Calculations on CaIn$_6$Sn in P4/mmm, No. 123 with DFT-r2SCAN yield an unscreened Drude plasma energy of 6.63 eV, a minimum Drude plasma frequency over polarization directions of 6.50 eV, a lowest plasmon frequency of 11.39 eV, a plasmonic quality factor −ε$_1$/ε$_2$ at 633 nm of 1.4, an opaque-surface solar absorptance α$_{sol}$ of 16 % and a light transmittance τ$_v$ of a 10 nm layer of 15 %.
With DFT-r2SCAN, we obtain for Hf4GaSiC2 in P-6m2 an unscreened Drude plasma energy of 4.14 eV, a minimum Drude plasma frequency over polarization directions of 3.43 eV, a lowest plasmon frequency of 19.49 eV, a plasmonic quality factor −ε$_1$/ε$_2$ at 633 nm of 0.11, an opaque-surface solar absorptance α$_{sol}$ of 46 % and a light transmittance τ$_v$ of a 10 nm layer of 30 %.
Calculations on Au in I4/mmm, No. 139 with DFT-r2SCAN yield an unscreened Drude plasma energy of 9.24 eV, a minimum Drude plasma frequency over polarization directions of 9.12 eV, an onset of interband transitions of 1.83 eV, a plasmonic quality factor −ε$_1$/ε$_2$ at 633 nm of 2.3, an opaque-surface solar absorptance α$_{sol}$ of 20 % and a light transmittance τ$_v$ of a 10 nm layer of 49 %. In experiments on Au (Fm-3m), the plasma energy is 8.83 eV (optical constants).
With DFT-r2SCAN, we obtain for Sc2AgGa2 in P4/mbm an unscreened Drude plasma energy of 3.67 eV, a minimum Drude plasma frequency over polarization directions of 3.43 eV, a lowest plasmon frequency of 13.46 eV, a plasmonic quality factor −ε$_1$/ε$_2$ at 633 nm of 0.08, an opaque-surface solar absorptance α$_{sol}$ of 43 % and a light transmittance τ$_v$ of a 10 nm layer of 29 %.
With DFT-r2SCAN, we obtain for Hf4CoP in P4/mcc an unscreened Drude plasma energy of 2.84 eV, a minimum Drude plasma frequency over polarization directions of 2.23 eV, a lowest plasmon frequency of 19.08 eV, a plasmonic quality factor −ε$_1$/ε$_2$ at 633 nm of 0.02, an opaque-surface solar absorptance α$_{sol}$ of 42 % and a light transmittance τ$_v$ of a 10 nm layer of 27 %.
Calculations on SrLaIn$_4$ in Imm2, No. 44 with DFT-r2SCAN yield an unscreened Drude plasma energy of 2.83 eV, a minimum Drude plasma frequency over polarization directions of 2.27 eV, a lowest plasmon frequency of 11.34 eV, a plasmonic quality factor −ε$_1$/ε$_2$ at 633 nm of 0.10, an opaque-surface solar absorptance α$_{sol}$ of 42 % and a light transmittance τ$_v$ of a 10 nm layer of 22 %.
Calculations on ScPdPtIn in F-43m, No. 216 with DFT-r2SCAN yield an unscreened Drude plasma energy of 5.97 eV, a lowest plasmon frequency of 12.36 eV, a plasmonic quality factor −ε$_1$/ε$_2$ at 633 nm of 0.84, an opaque-surface solar absorptance α$_{sol}$ of 37 %, a light transmittance τ$_v$ of a 10 nm layer of 53 % and a mean ε2 over 800–2500 nm (interband only, no Drude term) of 31.
Calculations on LaAg$_4$Sn in F-43m, No. 216 with DFT-r2SCAN yield an unscreened Drude plasma energy of 4.10 eV, a lowest plasmon frequency of 9.67 eV, a plasmonic quality factor −ε$_1$/ε$_2$ at 633 nm of 0.41, an opaque-surface solar absorptance α$_{sol}$ of 36 %, a light transmittance τ$_v$ of a 10 nm layer of 17 % and a mean ε2 over 800–2500 nm (interband only, no Drude term) of 28.
Calculations on CaHf$_2$Rh$_3$ in P4/mmm, No. 123 with DFT-r2SCAN yield an unscreened Drude plasma energy of 4.49 eV, a minimum Drude plasma frequency over polarization directions of 3.95 eV, a lowest plasmon frequency of 11.87 eV, a plasmonic quality factor −ε$_1$/ε$_2$ at 633 nm of 0.32, an opaque-surface solar absorptance α$_{sol}$ of 44 % and a light transmittance τ$_v$ of a 10 nm layer of 44 %.
With DFT-r2SCAN, we obtain for C14 TaCr$_2$ an unscreened Drude plasma energy of 3.22 eV, a minimum Drude plasma frequency over polarization directions of 3.09 eV, an opaque-surface solar absorptance α$_{sol}$ of 39 %, a light transmittance τ$_v$ of a 10 nm layer of 10 % and a mean ε2 over 800–2500 nm (interband only, no Drude term) of 46.
Calculations on dhcp Al with DFT-r2SCAN yield an unscreened Drude plasma energy of 11.32 eV, a minimum Drude plasma frequency over polarization directions of 11.06 eV, a lowest plasmon frequency of 16.03 eV, a plasmonic quality factor −ε$_1$/ε$_2$ at 633 nm of 2.9, an opaque-surface solar absorptance α$_{sol}$ of 8 % and a light transmittance τ$_v$ of a 10 nm layer of 8 %. In the lab, Al (Fm-3m) shows a plasma energy of 15.2 eV (from fit of measured dielectric function to free-electron model, optical).
With DFT-r2SCAN, we obtain for Pt$_3$As$_2$ in C2/c, No. 15 an unscreened Drude plasma energy of 4.16 eV, a minimum Drude plasma frequency over polarization directions of 3.71 eV, a lowest plasmon frequency of 18.77 eV, a plasmonic quality factor −ε$_1$/ε$_2$ at 633 nm of 0.21, an opaque-surface solar absorptance α$_{sol}$ of 38 % and a light transmittance τ$_v$ of a 10 nm layer of 22 %.